DFT results

Q: What does PBEsol give for InAl4P2As3 (R3m)?
A: The electron effective mass m* is 0.33 m₀.

Task: estimate the SCAN result for strontium tin titanium oxide (Sr2SnTiO6) (#123) (remark: doubtful).
Answer: electron effective mass m* 0.70 m₀